First-principles data

In-Zn-O in the amorphous phase (In:Zn at. ratio 1:3), O atom (bonded to 3 Zn; 2.95 Å from the defect) at interstitial H (charge -1; as a hydroxyl; nearest metals Zn at 2.3 Å, Zn at 2.3 Å, Zn at 2.4 Å, Zn at 2.5 Å and Zn at 2.7 Å) by HSE06 on r²SCAN geometries (remark: such values missed their lab check; a learned potential made the glass; it may ionize in a larger cell; metals trap two of the electrons, and in HSE06 such forms are almost never as stable as charge +1; includes a lasting rearrangement of the glass) => ¹⁷O QCC (C_Q) 3.55 MHz
non-crystalline InGaZnO₄, O atom (bonded to 2 Ga and 1 Zn at 1.82 to 1.94 Å), defect-free, melt-quenched sample 7 by r²SCAN (remark: such values missed their lab check; a learned potential made the glass) => ¹⁷O QCC (C_Q) 3.76 MHz, quadrupolar asymmetry parameter ηQ 0.46
amorphous indium gallium zinc oxide with an atomic ratio of In:Ga:Zn = 1:3:2, O atom (bonded to 3 In and 1 Ga at 1.92 to 2.47 Å), defect-free, melt-quenched sample 1 by r²SCAN with semicore states (remark: such values missed their lab check; a learned potential made the glass) => ¹⁷O QCC (C_Q) 2.43 MHz
amorphous indium gallium zinc oxide with an atomic ratio of In:Ga:Zn = 1:1:2, O atom (bonded to 2 In and 2 Zn at 1.86 to 2.17 Å), defect-free, melt-quenched sample 4 by r²SCAN with semicore states (remark: such values missed their lab check; a learned potential made the glass) => ¹⁷O QCC (C_Q) 1.84 MHz
amorphous indium gallium zinc oxide with an atomic ratio of In:Ga:Zn = 2:1:1, O atom (neighbours Ga at 1.85 Å (which has 5 O), Zn at 2.10 Å (4 O), Zn at 2.10 Å (4 O), In at 2.17 Å (6 O); 2.37 Å from the defect) at interstitial H (charge -1; as H on metal; nearest metals In at 1.8 Å, Zn at 1.9 Å, Zn at 1.9 Å, Zn at 2.3 Å and Ga at 3.2 Å) by HSE06 on r²SCAN geometries (remark: such values missed their lab check; a learned potential made the glass; usually not the lowest form at this charge) => ¹⁷O QCC (C_Q) 3.51 MHz, quadrupolar asymmetry parameter ηQ 0.70
amorphous indium gallium zinc oxide with an atomic ratio of In:Ga:Zn = 4:2:3, O atom (bonded to 3 In and 1 Zn; 3.71 Å from the defect) at interstitial H (charge -1; as H on metal; nearest metals In at 1.8 Å, In at 2.1 Å, Zn at 2.5 Å, Ga at 2.5 Å and Zn at 3.2 Å) by HSE06 on r²SCAN geometries (remark: such values missed their lab check; a learned potential made the glass; usually not the lowest form at this charge) => ¹⁷O QCC (C_Q) -1.74 MHz
amorphous indium gallium zinc oxide with an atomic ratio of In:Ga:Zn = 2:1:2, O atom (bonded to 3 In and 1 Zn; 3.00 Å from the defect) at an O vacancy (charge +2; the missing O was bonded to 2 In, 1 Ga and 1 Zn; nearest metals Zn at 2.0 Å, Ga at 2.4 Å, In at 2.4 Å, In at 2.4 Å and Zn at 3.2 Å) by HSE06 on r²SCAN geometries (remark: such values missed their lab check; a learned potential made the glass; includes a lasting rearrangement of the glass) => ¹⁷O QCC (C_Q) 2.98 MHz
amorphous In-Ga-Zn oxide (In:Ga:Zn = 5:1:3), O atom (bonded to 1 In, 1 Ga and 1 Zn at 1.84 to 2.12 Å), defect-free, quenched sample 2 by r²SCAN with semicore states (remark: such values missed their lab check; a learned potential made the glass) => ¹⁷O QCC (C_Q) 4.89 MHz
amorphous indium gallium zinc oxide with an atomic ratio of In:Ga:Zn = 10:1:1, O atom (bonded to 3 In; 2.94 Å from the defect) at interstitial H (charge +1; as a hydroxyl; nearest metals Zn at 2.2 Å, In at 2.5 Å, In at 2.6 Å, In at 2.7 Å and In at 2.9 Å) by r²SCAN (remark: such values missed their lab check; a learned potential made the glass; the sign means little, as η is near 1) => ¹⁷O QCC (C_Q) 4.73 MHz, quadrupolar asymmetry parameter ηQ 0.91
amorphous indium gallium zinc oxide with an atomic ratio of In:Ga:Zn = 5:1:6, O atom (bonded to 1 In and 3 Zn; 3.01 Å from the defect) at an O vacancy holding one H (charge -1; as H on metal; the missing O was bonded to 1 In, 1 Ga and 1 Zn; nearest metals Ga at 1.6 Å, In at 2.2 Å, Zn at 2.9 Å, In at 3.3 Å and In at 3.5 Å) by r²SCAN (remark: such values missed their lab check; a learned potential made the glass; it may ionize in a larger cell; metals trap two of the electrons, and in HSE06 such forms are almost never as stable as charge +1) => ¹⁷O QCC (C_Q) 1.45 MHz, quadrupolar asymmetry parameter ηQ 0.70
In-Zn-O in the amorphous phase (In:Zn at. ratio 5:1), O atom (neighbours In at 2.12 Å (which has 5 O), In at 2.23 Å (6 O), In at 2.40 Å (6 O), In at 2.43 Å (6 O); 1.73 Å from the defect) at an O vacancy holding one H (charge +1; as H on metal; the missing O was bonded to 4 In; nearest metals In at 2.2 Å, In at 2.3 Å, In at 2.5 Å, In at 2.7 Å and Zn at 2.9 Å) by LAK on r²SCAN geometries (remark: such values missed their lab check; a learned potential made the glass; the sign means little, as η is near 1) => ¹⁷O QCC (C_Q) 1.34 MHz, quadrupolar asymmetry parameter ηQ 0.63
amorphous indium gallium zinc oxide with an atomic ratio of In:Ga:Zn = 3:1:2, O atom (bonded to 3 In and 1 Zn; 2.41 Å from the defect) at an O vacancy (charge +2; the missing O was bonded to 2 In and 1 Zn; nearest metals Zn at 2.0 Å, In at 2.3 Å, In at 2.6 Å, Ga at 3.2 Å and Zn at 3.3 Å) by r²SCAN (remark: such values missed their lab check; a learned potential made the glass) => ¹⁷O QCC (C_Q) 2.95 MHz, quadrupolar asymmetry parameter ηQ 0.61
amorphous In-Zn oxide (In:Zn = 1:1), O atom (bonded to 2 In and 2 Zn; 2.93 Å from the defect) at interstitial H (charge -1; as H on metal; nearest metals Zn at 1.7 Å, Zn at 1.8 Å, In at 2.8 Å, Zn at 2.9 Å and Zn at 3.1 Å) by HSE06 on r²SCAN geometries (remark: such values missed their lab check; a learned potential made the glass; usually not the lowest form at this charge) => ¹⁷O QCC (C_Q) -2.19 MHz
amorphous In-Ga-Zn oxide (In:Ga:Zn = 2:2:1), O atom (bonded to 1 In, 1 Ga and 2 Zn; 3.67 Å from the defect) at interstitial H (charge -1; as H on metal; nearest metals Zn at 1.9 Å, In at 1.9 Å, In at 2.1 Å, In at 3.2 Å and In at 3.3 Å) by LAK on r²SCAN geometries (remark: such values missed their lab check; a learned potential made the glass; usually not the lowest form at this charge) => ¹⁷O QCC (C_Q) -3.40 MHz
amorphous indium gallium zinc oxide with an atomic ratio of In:Ga:Zn = 2:1:3, O atom (bonded to 1 In, 2 Ga and 1 Zn at 1.84 to 2.18 Å), defect-free, melt-quenched sample 2 by r²SCAN with semicore states (remark: such values missed their lab check; a learned potential made the glass) => ¹⁷O QCC (C_Q) 2.43 MHz
In-Ga-O in the amorphous phase (In:Ga at. ratio 3:1), O atom (bonded to 3 In; 3.92 Å from the defect) at interstitial H (charge +1; as a hydroxyl; nearest metals In at 2.4 Å, Ga at 2.7 Å, In at 2.7 Å, In at 2.8 Å and In at 2.9 Å) by r²SCAN (remark: such values missed their lab check; a learned potential made the glass) => ¹⁷O QCC (C_Q) 4.08 MHz, quadrupolar asymmetry parameter ηQ 0.74
amorphous indium gallium zinc oxide with an atomic ratio of In:Ga:Zn = 1:3:6, O atom (neighbours Ga at 1.86 Å (which has 4 O), Zn at 1.95 Å (4 O), Zn at 2.00 Å (3 O), Zn at 2.24 Å (4 O); 2.69 Å from the defect) at an O vacancy (charge 0; the missing O was bonded to 4 Zn; nearest metals Zn at 1.6 Å, Zn at 1.7 Å, Zn at 1.8 Å, Zn at 1.9 Å and Zn at 2.7 Å) by LAK on r²SCAN geometries (remark: such values missed their lab check; a learned potential made the glass) => ¹⁷O QCC (C_Q) 3.03 MHz, quadrupolar asymmetry parameter ηQ 0.38
amorphous indium gallium zinc oxide with an atomic ratio of In:Ga:Zn = 3:1:1, O atom (bonded to 2 In and 1 Ga at 1.87 to 2.16 Å), defect-free, melt-quenched sample 4 by r²SCAN (remark: such values missed their lab check; a learned potential made the glass; the sign means little, as η is near 1) => ¹⁷O QCC (C_Q) 3.55 MHz, quadrupolar asymmetry parameter ηQ 0.91
Ga-Zn-O in the amorphous phase (Ga:Zn at. ratio 1:5), O atom (bonded to 1 Ga and 2 Zn; 2.83 Å from the defect) at an O vacancy holding one H (charge +1; as H on metal; the missing O was bonded to 1 Ga and 3 Zn; nearest metals Zn at 1.5 Å, Zn at 2.1 Å, Zn at 2.1 Å, Ga at 2.4 Å and Zn at 3.4 Å) by HSE06 on r²SCAN geometries (remark: such values missed their lab check; a learned potential made the glass) => ¹⁷O QCC (C_Q) 4.10 MHz
amorphous Ga2O3, O atom (bonded to 3 Ga; 1.92 Å from the defect) at an O vacancy (charge +2; the missing O was bonded to 4 Ga; nearest metals Ga at 2.1 Å, Ga at 2.2 Å, Ga at 2.3 Å, Ga at 2.4 Å and Ga at 3.3 Å) by LAK on r²SCAN geometries (remark: such values missed their lab check; a learned potential made the glass) => ¹⁷O QCC (C_Q) 3.70 MHz
amorphous indium gallium zinc oxide with an atomic ratio of In:Ga:Zn = 4:1:1, O atom (bonded to 3 In at 2.07 to 2.16 Å), defect-free, melt-quenched sample 1 by HSE06 on r²SCAN geometries (remark: such values missed their lab check; a learned potential made the glass) => ¹⁷O QCC (C_Q) 2.66 MHz
amorphous indium gallium zinc oxide with an atomic ratio of In:Ga:Zn = 3:2:1, O atom (bonded to 2 In, 1 Ga and 1 Zn; 4.00 Å from the defect) at interstitial H (charge -1; as H on metal; nearest metals Ga at 1.8 Å, In at 2.0 Å, Zn at 2.4 Å, In at 2.5 Å and Ga at 2.8 Å) by r²SCAN (remark: such values missed their lab check; a learned potential made the glass; usually not the lowest form at this charge; includes a lasting rearrangement of the glass) => ¹⁷O QCC (C_Q) 1.96 MHz, quadrupolar asymmetry parameter ηQ 0.85
amorphous indium gallium zinc oxide with an atomic ratio of In:Ga:Zn = 1:1:4, O atom (bonded to 2 In and 2 Zn; 2.84 Å from the defect) at interstitial H (charge -1; as H on metal; nearest metals In at 1.8 Å, In at 2.0 Å, Zn at 3.0 Å, Zn at 3.0 Å and Zn at 3.2 Å) by r²SCAN (remark: such values missed their lab check; a learned potential made the glass; usually not the lowest form at this charge; includes a lasting rearrangement of the glass) => ¹⁷O QCC (C_Q) 2.15 MHz, quadrupolar asymmetry parameter ηQ 0.53
Ga-Zn-O in the amorphous phase (Ga:Zn at. ratio 5:1), O atom (bonded to 3 Ga; 3.99 Å from the defect) at an O vacancy holding one H (charge -1; as H on metal; the missing O was bonded to 3 Ga; nearest metals Ga at 1.5 Å, Ga at 1.7 Å, Ga at 2.1 Å, Ga at 3.2 Å and Ga at 3.4 Å) by HSE06 on r²SCAN geometries (remark: such values missed their lab check; a learned potential made the glass; metals trap two of the electrons, and in HSE06 such forms are almost never as stable as charge +1) => ¹⁷O QCC (C_Q) 6.02 MHz
non-crystalline In₂O₃, O atom (bonded to 3 In; 2.35 Å from the defect) at an O vacancy holding two H (charge +2; as one H on metal and a hydroxyl; the missing O was bonded to 4 In; nearest metals In at 2.0 Å, In at 2.1 Å, In at 2.7 Å, In at 2.8 Å and In at 3.8 Å) by LAK on r²SCAN geometries (remark: such values missed their lab check; a learned potential made the glass) => ¹⁷O QCC (C_Q) 3.17 MHz
In-Ga-O in the amorphous phase (In:Ga at. ratio 2:1), O atom (bonded to 2 In and 2 Ga; 2.58 Å from the defect) at an O vacancy holding two H (charge +2; as one H on metal and a hydroxyl; the missing O was bonded to 3 In and 1 Ga; nearest metals In at 2.1 Å, Ga at 2.1 Å, In at 2.4 Å, In at 2.6 Å and In at 3.3 Å) by r²SCAN (remark: such values missed their lab check; a learned potential made the glass) => ¹⁷O QCC (C_Q) -3.23 MHz, quadrupolar asymmetry parameter ηQ 0.18